formula & symmetry & theory & remark & net magnetization [μB/atom] \\
\hline
BiLu$_3$Sb$_2$ & P-3m1 & r2SCAN meta-GGA & - & 0.00 \\
AlGaGe$_2$Si$_4$Te$_2$ & R3m & r2SCAN+rVV10 & - & 0.00 \\
IrSSb & Pca2$_1$ & r2SCAN+rVV10 & - & 0.00 \\
B$_2$BeP$_4$Si & I-4 & r2SCAN meta-GGA & - & 0.00 \\
Ag2InAlTe4 & I-4 & r2SCAN meta-GGA & - & 0.00 \\
ZnTaNbO6 & P21212 & HSE06 hybrid DFT & - & 0.00 \\
Be$_4$FeSi & F-43m & r2SCAN meta-GGA & - & 0.00 \\
B$_2$OSc$_2$ & R-3m & r2SCAN meta-GGA & - & 0.00 \\
LaO$_4$Sr & Cm & r2SCAN meta-GGA & the magnetic order is undecided & 0.17 \\
ZnIn3AsS4 & P1 & r2SCAN+rVV10 & - & 0.00 \\
ZrO$_2$ (zirconia) & Pbcn & r2SCAN meta-GGA & - & 0.00 \\
Cl$_2$Cs$_2$GeI$_2$ & Cmcm & r2SCAN+rVV10 & - & 0.00 \\